formula, space group, case, functional, result
Cd3Se2Te, Cmc21, -2.4% uniaxial strain parallel to [100], bond-order (force field), frequency of the lowest Γ-point optical mode (negative values denote imaginary frequencies) 54.76 1/cm
GaPtMn2, Pmmm, -2% uniaxial strain parallel to [010], MACE-MPA-0 (machine-learned potential), average volume per atom 14.3 A^3/atom
VW4N5, I4/m, -, BLYP, magnetization M 0.22 μ_B/atom
NbMnAs2, P-3m1, "biaxial ε_∥ = +2%, (0001) plane", r2SCAN, magnetization M 0.86 μ_B/atom